Simulation summary

crystal  symmetry  theory  d_NN(Pd–B) [Å]  d_NN(Pd–As) [Å]
monoclinic Pd8B2As  #12  r²SCAN  2.01  2.54